Simulation summary

With PBEsol+DMFT, we obtain for chromium triiodide (space group #221) a largest persistent d-electron local moment in the paramagnet of 4.907 Bohr magnetons and a maximum equal-time d-shell moment of 4.917 Bohr magnetons. Calculations on UAu4Al (space group #216) with HISS yield a calculated energy band gap of 0.00 eV. Calculations on CSe2 (space group P42/mnm) with RPA@r2SCAN yield a ΔHf of 0.66 eV/atom. With PBEsol, we obtain for FeNi6Cu (space group P4/mmm) an electronic DOS in a window of about ±0.2 eV centered on the Fermi energy of 0.942 states/eV per atom, an electron spin polarization in an energy window around EF of -65.00 %, a maximum local spin moment of 2.723 Bohr magnetons, a magnetocrystalline anisotropy energy E_MCA (positive favors an easy axis) of -0.004 meV per atom, an E_MCA/V (easy axis positive) of -0.065 MJ/m³ and an orbital moment of the most magnetic element of 0.055 Bohr magnetons. With PET-OMat-S (machine-learned potential), we obtain for MnAg9Au2 (space group #123) a ΔHf of 0.01 eV/atom. With rev-vdW-DF2, we obtain for SnPt2SSe5 (space group #156) ((0001) plane strained biaxially by -1.2%) an electronic DOS in a window of about ±0.2 eV centered on the Fermi energy of 0.096 states/eV per atom, an E_strain of 2.828 meV per atom and an average in-plane normal stress (+ tensile, − compressive) of -1.776 GPa. With r²SCAN, we obtain for AlIn5P4Sb2 (space group #8) a mean atomic volume of 27.6 Å^3/atom. Calculations on Al2Ga2N2PAs (space group #6) with MACE-MPA-0 (machine-learned potential) (remark: doubtful: it relaxed to a cell whose proportions differ from the given one's by over 8%) yield an energy per atom referenced to the Cm atomic arrangement of -10.25 meV per atom.